Computed values

Ga2InN4Sc (space group P-42m, no. 111), +1% [100] uniaxial strain / MACE-MPA-0 (machine-learned potential) / strain energy per atom 0.367 meV per atom / uniaxial stress (+ tensile, − compressive) 0.890 GPa
beta-tridymite silicon dioxide (space group P6_3/mmc, no. 194), -1.2% [11-20] uniaxial strain / DFT-PBEsol / strain energy per atom 1.183 meV per atom / uniaxial stress (+ tensile, − compressive) -1.734 GPa
LaRu6Si4Y (space group Pmmm, no. 47), (010) plane strained biaxially by -2% / PET-OMat-S (machine-learned potential) / strain energy per atom 11.65 meV per atom / average in-plane stress (tensile positive) -5.945 GPa
HgZnTe2 (space group P-4m2), -1.5% uniaxial strain along [110] / DFT-PBEsol / strain energy per atom 0.681 meV per atom / uniaxial stress (+ tensile, − compressive) -0.444 GPa
hexagonal-diamond germanium (space group P6_3/mmc, no. 194), +1% [11-20] uniaxial strain / PET-OMAD-S (machine-learned potential) / strain energy per atom 0.669 meV per atom / uniaxial stress (+ tensile, − compressive) 0.935 GPa
GeSi (space group P-6m2, no. 187), ε_biax = +2.4% in the (10-10) plane, all other strains zero / DFT-PBE / strain energy per atom 14.10 meV per atom / average in-plane stress (tensile positive) 4.026 GPa
scheelite-type INaO4 (space group I4_1/a, no. 88), (001) plane strained biaxially by +3% / optB88-vdW / strain energy per atom 6.025 meV per atom / average in-plane stress (tensile positive) 1.977 GPa
Ta3CN2 (space group Amm2), +0.8% uniaxial strain along [100] / DFT-PBEsol / strain energy per atom 1.370 meV per atom / uniaxial stress (+ tensile, − compressive) 4.960 GPa
AlCCrTi (space group P-3m1, no. 164), (0001) plane strained biaxially by +2% / PET-MAD-S 1.6 (machine-learned potential) / strain energy per atom 6.690 meV per atom / average in-plane stress (tensile positive) 4.252 GPa
Ge3Pt5Si2Ti5 (space group R3m, no. 160), (0001) plane strained biaxially by +1.2% / SevenNet-0 (machine-learned potential) / strain energy per atom 1.858 meV per atom / average in-plane stress (tensile positive) 1.425 GPa
SSeW (space group P-3m1, no. 164), (0001) plane strained biaxially by -1% / PBE+D3(BJ) / strain energy per atom 3.365 meV per atom / average in-plane stress (tensile positive) -2.777 GPa
PtCuSn2 (space group Pnnm), +3% biaxial strain in the (001) plane / PET-OMAD-S (machine-learned potential) / strain energy per atom 15.62 meV per atom / average in-plane stress (tensile positive) 4.172 GPa
CuIn2Se3Br (space group P1), +1% uniaxial strain along [100] / DFT-PBE / strain energy per atom 0.084 meV per atom / uniaxial stress (+ tensile, − compressive) 0.159 GPa
Cd3In (space group Immm, no. 71), +0.8% [100] uniaxial strain / DFT-PBEsol (remark: doubtful) / strain energy per atom 0.403 meV per atom
Mg3ZnO4 (space group Cmmm), -3% biaxial strain in the (001) plane / rigid-ion Morse (force field) / strain energy per atom 19.65 meV per atom / average in-plane stress (tensile positive) -11.61 GPa
CaCH2O3Cl (space group C2/m, no. 12), ε_biax = +2% in the (001) plane, all other strains zero / DFT (r2SCAN) / strain energy per atom 3.669 meV per atom / average in-plane stress (tensile positive) 2.913 GPa